Hf8AlGaGe2B4 [Imm2]
functional: DFT-PBEsol
atomic volume: 17.0 Å³ per atom

MnRuP4 [P2/m]
functional: MACE-MPA-0 (machine-learned potential)
atomic volume: 14.0 Å³ per atom

Zr2Nb2BiSb [Cmcm]
functional: DFT-PBEsol
atomic volume: 21.2 Å³ per atom

Cu2CdSiTe3S [Pc]
functional: DFT-PBEsol
atomic volume: 25.0 Å³ per atom

cubic CdAuIn [F4̄3m, no. 216]
functional: DFT-r2SCAN
atomic volume: 23.2 Å³ per atom

KOsOBr4 [C2/m]
functional: r2SCAN+D3(BJ)
atomic volume: 25.6 Å³ per atom

tetragonal Mn₁₁FePt₄Pd₂Ni₂ [I4mm, no. 107]
functional: PET-OMat-S (machine-learned potential)
remark: doubtful: it relaxed to a cell whose proportions differ from the given one's by over 8%
atomic volume: 13.9 Å³ per atom

rhombohedral CaS₂O₆ [R3, no. 146]
functional: r2SCAN+D3(BJ)
atomic volume: 16.8 Å³ per atom